Calculated properties

ScI3 (space group R-3), -3% equibiaxial strain in (0001) by r2SCAN+D3(BJ) → lowest zone-centre optic mode frequency (negative when imaginary) 47.10 1/cm
InPS3Se (space group P1), [001] axis strained uniaxially by +1.5% by DFT (PBEsol) → volume per atom 25 Å³/atom
B3PAsSb (space group P3m1), -0.75% biaxial strain in the (0001) plane by r2SCAN meta-GGA (remark: without LO-TO splitting) → highest optical phonon frequency at Γ 787 1/cm
Rh4Zn3Al (space group I4/mmm) by r2SCAN meta-GGA → volume per atom 13 Å³/atom
ordered SnGe1.5Si0.5N4 (space group R3m) by r2SCANh → calculated band gap 2.7 eV
LiAgPb2I6 (space group R3) by DFT (PBEsol) → volume per atom 36 Å³/atom
IrPdGe4 (space group P4/mmm) by SCAN → N(E) within ~0.2 eV of E_F 0.279 states/eV per atom
KMg2Cd2As3 (space group R-3m) by r2SCAN meta-GGA → directionally averaged hole effective mass (harmonic mean) 0.120 mₑ